First-principles data

orthorhombic Ag$_{2}$LiF$_{4}$ (space group Fddd) | HSE06 | theoretical E$_{g}$ (one spin channel) 4.23 eV
Ti2MnCo (space group Fm-3m) | r²SCAN (remark: metallic, and in good metals electrons carry most of the heat) | K/G 1.91 | v$_{l}$ 6.84 km s⁻¹ | transverse wave speed c$_{T}$ 3.80 km s⁻¹ | average sound velocity 4.24 km s⁻¹ | Debye temperature T$_{D}$ 538 K | minimum phonon thermal conductivity 1.5 W m-1 K-1